We ran LAK + Boltzmann transport with a constant relaxation time on Pd5SnSi (P4/mmm, No. 123) (r2SCAN-optimized geometry) (remark: the same calculation in r2SCAN missed its lab check on Hall coefficients for a constant mean free path) and found that its ordinary weak-field Hall coefficient at 295 K (negative if electron-like) (field along a) is 7.72 ×10⁻¹⁰ m³/C, its ordinary weak-field Hall coefficient at 295 K (negative if electron-like) (field along c) is 2.40 ×10⁻¹⁰ m³/C and its ordinary weak-field Hall coefficient at 295 K (negative if electron-like) (averaged over directions) is 5.94 ×10⁻¹⁰ m³/C.